DFT results

| Crystal | Space group | System | Theory | Remark | Result | experiment |
|---|---|---|---|---|---|---|
| ZnZrTa | Cmme | - | PET-OMAD-S (machine-learned potential) | - | frequency of the lowest Γ-point optical mode (negative values denote imaginary frequencies) 43.90 cm⁻¹ | - |
| CaMgO2 | Pmmn | +0.8% biaxial strain in the (001) plane | r2SCAN+D3(BJ)-ATM | - | frequency of the lowest Γ-point optical mode (negative values denote imaginary frequencies) 77.59 cm⁻¹; mean electronic dielectric constant ε_∞ 3.372; static refractive index n(0) averaged over directions 1.836 | - |
| NO2 | P-1 | at 2 GPa | HSE06+D3 | - | frequency of the lowest Γ-point optical mode (negative values denote imaginary frequencies) 87.57 cm⁻¹ | - |
| Hf2TiCoV4Ge4 | Amm2 | at 15 GPa | PBEsol | - | frequency of the lowest Γ-point optical mode (negative values denote imaginary frequencies) -63.43 cm⁻¹ | - |
| Rb₂AgAlBr₆ | Fm-3m | using the Rb₂AgAlCl₆ cell parameters | r2SCAN | - | frequency of the lowest Γ-point optical mode (negative values denote imaginary frequencies) -41.25 cm⁻¹; mean electronic dielectric constant ε_∞ 3.882; static refractive index n(0) averaged over directions 1.970; n_e − n_o 0.000 | - |
| Pb₃Sn₃SeS₅ | Cm | ε_biax = +0.75% in the (100) plane | PBEsol | - | frequency of the lowest Γ-point optical mode (negative values denote imaginary frequencies) 43.76 cm⁻¹ | - |
| GaAlPAs | R3m | - | r2SCAN | - | frequency of the lowest Γ-point optical mode (negative values denote imaginary frequencies) 78.28 cm⁻¹ | - |
| In₃Sb₂ | P-3m1 | - | MACE-MPA-0 (machine-learned potential) | - | frequency of the lowest Γ-point optical mode (negative values denote imaginary frequencies) 43.17 cm⁻¹ | - |
| Mg₃Zn₂S₃Se₂ | R3m | - | PBEsol | - | frequency of the lowest Γ-point optical mode (negative values denote imaginary frequencies) 32.18 cm⁻¹; mean electronic dielectric constant ε_∞ 5.271; static refractive index n(0) averaged over directions 2.296 | - |
| Sc₂HfO | Cmmm | - | SevenNet-0 (machine-learned potential) | - | frequency of the lowest Γ-point optical mode (negative values denote imaginary frequencies) 122.0 cm⁻¹ | - |
| NaIn₂ClBr₂ | I4/mmm | - | r2SCAN | doubtful: two programs disagree under PBEsol | frequency of the lowest Γ-point optical mode (negative values denote imaginary frequencies) -59.99 cm⁻¹ | - |
| tetragonal scheelite bismuth vanadate | - | +2% uniaxial deformation along [001], cell otherwise fixed | PBEsol | - | frequency of the lowest Γ-point optical mode (negative values denote imaginary frequencies) 55.77 cm⁻¹; mean electronic dielectric constant ε_∞ 7.074; static refractive index n(0) averaged over directions 2.660; n_e − n_o -0.225 | unstrained BiVO4 (phase not stated): refractive index 2.45 (at 670 nm, mean index) |